Calculated properties

Compound & Space group & Case & measured & Functional & Remark & Result \\
\hline
tetragonal Ti$_2$Co$_4$CuAg & P4/mmm & 10 GPa & - & DFT (PBEsol) & - & unit-cell edge length a 3.712 angstrom; unit cell dimension c 13.34 angstrom; calculated density 9.085 g/cm3; average distance from each atom to its closest neighbor 2.483 angstrom; ⟨d$_{NN}$⟩ (Ag site, 12-fold coordination) 2.570 angstrom \\
chalcopyrite copper aluminum diselenide & - & uniaxial strain ∥ [001]: +1% & unstrained CuAlSe2 (I-42d): band gap 2.72 eV (298 K, direct) & r²SCAN0 & doubtful: the differences between the cells may be largely numerical noise or rounding & computed lowest direct bandgap 3.266 eV \\
monoclinic ScYSe$_3$ & P2$_1$/m & using the ScBiSe$_3$ cell parameters & - & DFT (PBEsol) & - & θ$_D$ from the mean sound velocity 215.8 K \\
rhombohedral AlB$_6$As$_7$ & R3 & - & - & DFT (PBEsol) & - & Voigt–Reuss–Hill shear modulus 101.5 GPa; isotropic Young's modulus in the Voigt–Reuss–Hill (VRH) scheme 239.7 GPa; elastic stiffness constant C$_{11}$ 269.4 GPa; elastic stiffness constant C$_{12}$ 55.84 GPa; elastic stiffness constant C$_{13}$ 46.54 GPa \\
Sn3Zn2Te5 & R-3m & - & - & WC & - & mean density of states in a window of roughly ±0.2 eV centred on E$_F$ 0.155 states/eV per atom \\
trigonal PbRu$_2$S$_6$ & P-31m & 4 GPa & - & MACE-MPA-0 (machine-learned potential) & - & mean atomic volume 18.6 A^3/atom \\
orthorhombic CoPt$_5$ & Amm2 & - & - & PET-OMat-S (machine-learned potential) & - & E$_f$ 0.00 eV atom⁻¹ \\
SrAl2SnO6 & P-3m1 & - & - & rev-vdW-DF2 & - & computed lowest direct bandgap 1.085 eV \\